[r²SCAN+rVV10, from the optical spectrum] Zr2NCl2 in P-3m1: plasma energy of the free electrons = 4.32 eV
[r²SCAN+D4] Hg2(OH)Cl in P21/m: volume = 19.7 Å³/atom
[r2SCAN] Th3TlC in Pm-3m: net moment = 0.00 μB/atom
[r2SCAN] shandite-type Pb2Ni3Se2 in R-3m: energy of formation = -0.27 eV/atom